First-principles data

* isolated slab with 6 metal-atom layers built from bulk ferroelectric Pca21 Hf₀.₅Zr₀.₅O₂ in the (011) orientation, polar axis c, Hf and Zr in alternate planes, 1×2 cell, with 1 × (O²⁻ added on the positive face and O²⁻ taken off on the negative face) per 75 Å² cell: r2SCAN+rVV10 (remark: not checked against measurements) surface stress f_xx (x along the 5.25 Å cell edge, tensile > 0) -1.17 N/m, in-plane surface stress normal to the 5.25 Å lattice vector (positive = tensile) 4.78 N/m, magnitude of the shear component of the surface stress along the 5.25 Å axis 1.14 N/m
* isolated slab with 12 metal-atom layers built from bulk P21/c HfO₂ in the (110) orientation, bare: r2SCAN+rVV10 (remark: not checked against measurements) surface stress f_xx (x along the 5.25 Å cell edge, tensile > 0) -2.37 N/m, in-plane surface stress normal to the 5.25 Å lattice vector (positive = tensile) 1.70 N/m, magnitude of the shear component of the surface stress along the 5.25 Å axis 0.26 N/m